Computed values

Crystal; Symmetry; Method; Remark; Enthalpy of mixing ΔH_mix with respect to pure Im-3m lithium and Im-3m magnesium [meV atom⁻¹]
Mg5Li3; Im-3m; PW91; doubtful: it includes the strain energy of another functional's geometry; -70.56